{"compound": "orthorhombic Zr₂Hf₂CN₃", "space_group": "Imm2, No. 44", "system": "V_N (q = 0) defect (site 1 of 3), 32-atom simulation cell", "method": "PBEsol", "mean outward shift of the defect site's first shell of neighbours [Å]": 0.064, "largest shift of a host atom [Å]": 0.085}
{"compound": "rhombohedral Sn₃S₅Se", "space_group": "R3, No. 146", "system": "nanosheet, 1-layer slab", "method": "PBEsol+D3(BJ)", "calculated band gap [eV]": 1.33}
{"compound": "YAlO3", "space_group": "R-3c", "system": "(11-20) surface, 5.3 Å film", "method": "HSE06@PBE", "electron affinity [eV]": 1.99}
{"compound": "trigonal SnTaZrSe₆", "space_group": "P3m1, No. 156", "system": "Sn_Zr (q = 0) defect, 36-atom simulation cell", "method": "vdW-DF-cx", "remark": "doubtful", "density of states within about 0.4 eV of the Fermi level [states/eV per atom]": 0.279}
{"compound": "hexagonal MoHfN₂", "space_group": "P6̄m2, No. 187", "method": "WC", "density of states within about 0.4 eV of the Fermi level [states/eV per atom]": 0.569}
{"compound": "rhombohedral ordered In₀.₅Al₁.₅O₃", "space_group": "R3, No. 146", "system": "Liᵢ (q = 0) defect, 40-atom simulation cell, with respect to the elemental phases", "method": "PBE+rVV10L", "remark": "doubtful: it includes the strain energy of another functional's geometry", "formation energy [eV]": 1.14}
{"compound": "orthorhombic ordered Mg₀.₇₅Cd₀.₂₅S₀.₂₅Se₀.₂₅Te₀.₅", "space_group": "Pmm2, No. 25", "method": "HSE03", "remark": "doubtful: it includes the strain energy of another functional's geometry", "energy of mixing from Cd4SSeTe2 and Mg4SSeTe2 in the Pmm2 structure [meV/atom]": 4.344}
{"compound": "monoclinic AlAgSSe (010) surface", "space_group": "Cc, No. 9", "system": "4.2 Å slab", "method": "HSE03", "ionization energy [eV]": 6.76}
{"compound": "Y3Sc2AlN6", "space_group": "P3m1", "system": "neutral Y-on-Sc antisite (site 2 of 2), 36-atom cell", "method": "r2SCAN", "calculated widest gap near the Fermi level [eV]": 0.564, "calculated gap between filled and empty levels [eV]": 0.564}
{"compound": "orthorhombic NbScSi₂ (010) surface", "space_group": "Pmc2₁, No. 26", "system": "5.2 Å slab", "method": "PBE", "work function [eV]": 3.96}
{"compound": "trigonal ordered GaTe₀.₅Se₀.₂₅S₀.₂₅", "space_group": "P3m1, No. 156", "system": "S_Se (q = 0) defect, 32-atom simulation cell, with respect to the elemental phases", "method": "PBE+D3(BJ)", "remark": "doubtful", "formation energy [eV]": -0.18}
{"compound": "trigonal AgPtRu₂", "space_group": "P3m1, No. 156", "method": "MACE-MPA-0 (machine-learned potential)", "bulk modulus [GPa]": 215}